Computed values

(11$\bar{2}$0) InGaPSb surface [R3m, no. 160], 4.3 Å thin film by PBE → ionization energy 5.21 eV
platinum(IV) sulfide (PtS$_2$), substitutional Al impurity at the Pt site (AlPt) in a sheet, x_Al = 25% by revTPSS → electron work function 6.47 eV
Ga2NP [P3m1], (11-20) surface, 7.0 Å film by PBEsol → ionization energy 5.33 eV
(100) SbGa$_2$P$_2$As surface [Imm2, no. 44], 3.9 Å thin film by PBE → calculated E$_g$ (direct) 0.171 eV
ordered CsBr$_{0.5}$Cl$_{0.5}$ [P4/mmm, no. 123] by MACE-MPA-0+D3(BJ) (machine-learned potential) → energy of mixing ΔE$_{mix}$ (reference states: CsBr and CsCl, both in space group Pm$\bar{3}$m) 7.739 meV atom⁻¹
CsSb$_2$S$_4$ [P$\bar{1}$, no. 2], neutral missing Cs atom (VCs), 28-atom simulation cell by PBE0 → calculated E$_{gap}$ (HOMO-LUMO) 2.020 eV, net spin magnetic moment per cell 1 μB, maximum local spin moment 0.298 μB
(010) Mg$_3$NiC$_4$ surface [Immm, no. 71], 6.5 Å thin film by PBEsol → surface formation energy 1.37 J m⁻²
B3 aluminum antimonide, neutral missing Sb atom (VSb), 32-atom simulation cell by PBE → avg. 1NN radial relaxation around the defect (+ outward, − inward) -0.300 Å, largest displacement of a host atom 0.300 Å
magnesium silicide (Mg$_2$Si) [Fm$\bar{3}$m, no. 225], (110) surface, 8.9 Å thin film by RPBE (remark: doubtful: it includes the strain energy of another functional's geometry) → surface formation energy 0.72 J m⁻²
Ti$_3$NiSi$_4$ [Pm, no. 6] by PBEsol → calculated band gap 0.00 eV
In$_2$AlN$_3$ [Cmc2$_1$, no. 36], neutral missing Al atom (VAl), 24-atom simulation cell by PBE → avg. 1NN radial relaxation around the defect (+ outward, − inward) 0.306 Å, largest displacement of a host atom 0.332 Å
NaAlSi [P4/nmm, no. 129], neutral missing Na atom (VNa), 24-site supercell, all Δμ = 0 relative to the elemental phases by SevenNet-0 (machine-learned potential) → formation enthalpy 0.75 eV